Simulation summary

Calculations on an O atom (of a hydroxyl; neighbours Zn at 2.06 Å (which has 4 O), Zn at 2.07 Å (4 O), In at 2.27 Å (5 O); H at 0.967 Å; 0.97 Å from the defect) at an O vacancy holding two H (charge +2; as one H on metal and a hydroxyl; the missing O was bonded to 3 In and 1 Zn; nearest metals In at 2.1 Å, In at 2.1 Å, Zn at 2.5 Å, In at 2.6 Å and Zn at 3.2 Å) in amorphous In-Ga-Zn oxide (In:Ga:Zn = 2:1:3) with HSE06 on r²SCAN geometries (remark: such values missed their lab check; a learned potential made the glass) yield a quadrupole coupling C_Q of ¹⁷O of -7.19 MHz and a field-gradient asymmetry η of 0.16.
With r²SCAN molecular dynamics, we obtain for one impact of a neutral 25 eV Ar atom on α-quartz SiO2(0001) with 9.7 geminal silanols per nm², F-substituted at 9.7 OH sites per nm² (polar angle 0°, aim 0.1 Å from highest Si, trajectory clearing F at 1.3 Å above the top by 0.91 Å and Si at the top by 0.10 Å, T_slab = 0 K) (remark: the total energy wasn't well conserved; one trajectory, not a mean) a greatest recoil energy of any of the slab's Si atoms of 1.87 eV, a greatest recoil energy of any of the slab's O atoms of 1.86 eV and a greatest recoil energy of any of the slab's F atoms of 10.61 eV.
With r²SCAN+rVV10, we obtain for the reaction AsH2C(CH3)3(g) → AsHC(CH3)3* + H* (dissociative adsorption) at the two atoms of one dimer (bare As and bare As) on clean InAs(001)-β2(2×4) (the dimer is a top one, 2.96 nm² cell) a zero-point correction to the transition-state energy (relative to the separated reactants) of -0.09 eV and a zero-point correction to the reaction energy (from the separated reactants to the product) of 0.00 eV.
Calculations on Ir dissolved in Ni-Al compound NiAl (Pm-3m) (chemical-potential range limited by precipitation of the pure elements or by vacancies forming spontaneously, without other compounds as competing phases) with RPBE on r²SCAN geometries (remark: the same calculation in r2SCAN missed its lab check; this route is in doubt) yield an equilibrium activation energy of diffusion by Al vacancies, from its most stable site (Ni-rich) of 2.94 eV and an equilibrium activation energy of diffusion by Al vacancies, from its most stable site (Al-rich) of 6.06 eV.
With HSE06 on r²SCAN+rVV10 geometries, we obtain for antipolar orthorhombic (Pbca) ZrO2 doped with 6.25 cat.% Sn (-2% biaxial strain relative to the polar phase's (001) plane, lowest-energy orientation for this phase, one Zr30Sn2O64 SQS cell) (remark: not checked against measurements) an energy relative to the polar Pca21 film of -27.8 meV per formula unit.
With r²SCAN, we obtain for polar orthorhombic HfO2 (space group 29) with cation-site La at 6.25% and compensating O vacancies on 1.56% of the O sublattice (uniform switching with polar-spacer interchange, (001) film, ε_biax = 0%, one quasirandom Hf30La2O63 cell) (remark: the same calculation in r2SCAN+rVV10 missed its lab check; real films switch at far lower fields) an intrinsic coercive field from the path's steepest slope (forward) of 16.7 MV/cm and an intrinsic coercive field from the path's steepest slope (backward) of 8.3 MV/cm.
Calculations on one hydrogen atom introduced into the amorphous Ti47N33O20 structure (in one cell, at the highest saddle of the easiest endless path, with nearby atoms O 1.24, N 1.37, Ti 2.08, Ti 2.33 Å away) with r²SCAN (remark: a learned potential made the glass) yield a Bader charge of H of 0.48 e, a rough partial volume of H of 2.5 Å³, a change in the cell's magnetic moment on adding H of -0.29 μB and a largest displacement of a host atom (one of Ti) of 0.48 Å.
Calculations on the recoil ejection of O from the surface of reconstructed β-Ga2O3(010) surface, free of adsorbates (outward normal impulse on the oxygen atom, bound to the surface via 3 gallium neighbors and recessed 1.53 Å from the highest atom, 1.37 nm² simulation cell at 0 K) with r²SCAN (remark: not checked against measurements) yield a frozen-atom removal energy (to take neutral O far away with every atom frozen) of 7.13 eV.
With r²SCAN, we obtain for a Ga atom (bonded to 5 O; 3.60 Å from the defect) at an O vacancy (charge +2; the missing O was bonded to 3 Ga; nearest metals Ga at 2.2 Å, Ga at 2.3 Å, Ga at 2.4 Å, Ga at 2.9 Å and Ga at 3.3 Å) in amorphous gallium zinc oxide with an atomic Ga:Zn ratio of 5:1 (remark: such values missed their lab check; a learned potential made the glass) a quadrupole coupling C_Q of ⁷¹Ga of 10.6 MHz and a field-gradient asymmetry η of 0.43.
With HSE, we obtain for substitutional Ag (Ag_Si) in diamond cubic Si (charge +1, spin 1, about Cs symmetry, nucleus: Si with 4 Si at 2.35 to 2.38 Å, 6.75 Å from the atom with the most spin, mean of 2 alike) (remark: the ground state is unsure; the isotropic part lacks core polarization) an isotropic ²⁹Si hyperfine coupling a of -6.39 MHz and an axial ²⁹Si hyperfine coupling b (A∥ = a + 2b) of -1.60 MHz.
With HSE, we obtain for a Ga–vacancy defect pair (Ga_Al–V_O) in θ-Al2O3 (charge +1, spin 1/2, on the Al site with 4 O at a mean 1.77 Å and the O site with 3 Al at a mean 1.83 Å, about Cs symmetry, nucleus: O with 3 Al at 1.77 to 1.89 Å, 3.39 Å from the atom with the most spin, mean of 2 alike) (remark: this charge is never the stable one) a principal ¹⁷O hyperfine value (smallest in size) of -4.76 MHz, a principal ¹⁷O hyperfine value (middle in size) of -4.81 MHz, a principal ¹⁷O hyperfine value (largest in size) of -10.4 MHz and a core-polarization part of the isotropic ¹⁷O hyperfine coupling of 1.23 MHz.
Calculations on a W–Y defect pair (W_Hf–Y_Zr) in ordered Hf0.5Zr0.5O2 (Pc) (atomically ordered alloy, global-minimum geometry for each charge state q) with HSE (remark: not checked against measurements) yield a relaxation volume (charge +1, Fermi level at the valence band top) of 2.9 Å³, a relaxation volume (charge +1, Fermi level at the conduction band bottom) of 4.6 Å³, a slope of the formation energy with tensile biaxial strain in the (001) plane (charge +1, Fermi level at the valence band top) of -63 meV/% and a slope of the formation energy with tensile strain under uniaxial stress along [100] (charge +1, Fermi level at the valence band top) of -57 meV/%.
With HSE, we obtain for Hf on Al's site next to Mg on Al's site in wurtzite AlN (P63mc) (charge +1, spin 1/2, about Cs symmetry, nucleus: Al with 4 N at 1.87 to 1.91 Å, 1.91 Å from the atom with the most spin, mean of 2 alike) (remark: the isotropic part lacks core polarization) an isotropic ²⁷Al hyperfine coupling a of -26.2 MHz and an axial ²⁷Al hyperfine coupling b (A∥ = a + 2b) of 1.04 MHz.
With PW6B95-D3(BJ)//ωB97X-D3(BJ), we obtain for the gas-phase reaction MoOCl4 + SiF(OH)(OSiH3)2 → Mo(OSiF(OSiH3)2)(OH)Cl4 (second reactant: a molecular model of a silanol beside a fluoride; surface modeled: silica) (remark: not checked against measurements) a reaction enthalpy at 298 K of 14.9 kJ/mol.
With HISS, we obtain for an intact Si–O bond close to the SiO2/polar-face 4H-SiC interface in model 3 (0.2 Å into the amorphous SiO2 from interface 1, the Si face, (0001), of 4H-SiC against SiO2, total charge 0, reaction: Si-O + H2 → Si-H + H-O) (remark: one path at one site in one model; not checked against measurements) an energy of the initial state relative to the neutral site alone and H2 in the gas of 0.11 eV, an energy of the transition state relative to the neutral site alone and H2 in the gas of 2.30 eV and an energy of the final state relative to the neutral site alone and H2 in the gas of 0.23 eV.
With HSE06 ΔSCF on r²SCAN+rVV10 geometries, we obtain for a C atom (in C8H19N2Ta; bonded to 2 H, N and C; one of 2 alike) of the adsorbed product of the step O-H* + O-Ta(NtBu)(NEt2)2* → (O)2Ta(NtBu)(NEt2)* + HNEt2 (earlier: Ta(NtBu)(NEt2)3 binds at O-H and loses NEt2 as HNEt2) on amorphous InGaZnO4 with 6.9 OH per nm² (coverage 0.86 per nm²) (remark: not checked against measurements; one small patch, and a learned potential made the glass; the surface is metastable, as it has a lower form; the product may have lower forms) a core-level C 1s binding-energy shift (relative to C bonded to 2 H, N and C in gaseous Ta(NtBu)(NEt2)3, a mean over 6 such atoms) of -0.96 eV.
Calculations on H2O* → OH* + H* on Rh(211) precovered with 2.8 CH2CHCH2/nm² (in-plane cell area 1.07 nm²) with RPBE//rev-vdW-DF2 yield an activation barrier from the adsorbed reactant of 0.78 eV, a reverse activation barrier from the separately adsorbed products of 0.80 eV and an energy of the transition state less that on the clean surface, both relative to the gas of 0.24 eV.
With r²SCAN ΔSCF on r²SCAN+rVV10 geometries, we obtain for a C atom (bonded to 2 H and 2 C; one of 2 alike) of intact adsorbed Ru(EtCp)2 on hydroxylated monoclinic ZrO2(-111), with 4.5 bridging OH per nm² (coverage 0.75 per nm²) (remark: its lab check passed, but had no case like this) a core-level C 1s binding energy (from the vacuum level of the adsorbate-free surface, calibrated to one measured line) of 289.93 eV.
Calculations on an O atom (bonded to 3 In; 3.97 Å from the defect) at an O vacancy (charge +2; the missing O was bonded to 2 In and 1 Zn; nearest metals In at 2.4 Å, Zn at 2.6 Å, In at 2.8 Å, In at 3.0 Å and In at 3.1 Å) in amorphous indium zinc oxide with an atomic In:Zn ratio of 2:1 with r²SCAN (remark: such values missed their lab check; a learned potential made the glass) yield a quadrupole coupling C_Q of ¹⁷O of 4.53 MHz and a field-gradient asymmetry η of 0.71.
Calculations on a C–H defect pair (C_As–H_i) in zinc-blende AlAs (charge 0, C3v symmetry, local vibrational mode: the 5th highest of 9, mostly of atoms other than the defect's H and C, 2-fold degenerate, in a phonon gap) with r²SCAN (remark: its lab check passed, but had no case like this) yield a harmonic wavenumber of 311 cm-1.
Calculations on Nb in an interstitial position (Nb_i) in nickel silicide (NiSi) (Pnma) with RPBE on r²SCAN geometries (remark: not checked against measurements; it pushes an atom of Ni off its site) yield a solution energy (against bulk Nb) of 2.18 eV.
Calculations on gaseous HfCpH2 (name: (cyclopentadienyl)dihydridohafnium) with binary-encounter-Bethe (BEB) theory on G0W0 levels//ωB97X-D3(BJ) (remark: not checked against measurements) yield a total electron-impact ionization cross section at 50 eV of 17.6 Å², a total electron-impact ionization cross section at 70 eV of 18.1 Å², a total electron-impact ionization cross section at 100 eV of 17.2 Å², a total electron-impact ionization cross section at 200 eV of 13.3 Å², a total electron-impact ionization cross section at 500 eV of 7.67 Å² and a total electron-impact ionization cross section at 1000 eV of 4.62 Å².
With r²SCAN, we obtain for Bi diffusion via vacancies in titanium nitride (Ti2N) (P42/mnm) (Ti-site substitutional–vacancy pair, vacancy also on the Ti site) a magnetic moment of Bi (at the transition state) of 0.02 μB, a relaxation volume (at the transition state) of 3.3 Å³, a shortest Bi-Ti distance (at the transition state) of 2.73 Å and a shortest Bi-N distance (at the transition state) of 2.75 Å.
Calculations on the band of the bend of NH bonded to two Si (mixed with the antisymmetric Si-N stretch of NH bonded to two Si; one mode per cell) at the reacting site after the step O-H* + Hf(NMe2)4 → O-Hf(NMe2)3* + HNMe2 on β-Si3N4(0001) with surface densities of 6.0 nm⁻² for OH and 6.0 nm⁻² for NH (in-plane cell area of 1.5 nm²) with GGA-PBEsol (remark: such values missed their lab check in r2SCAN+rVV10; the product may have lower forms) yield a harmonic wavenumber of 1132 cm-1.